Simulation summary

PBE+D3(BJ) run on WMoSe3Te [P3m1], In substituting for Mo (next to 6 Se), 25% In (remark: doubtful) finished: total spin moment ms of the cell = 0.082 μ_B, largest local magnetic moment (spin contribution) = 0.027 μ_B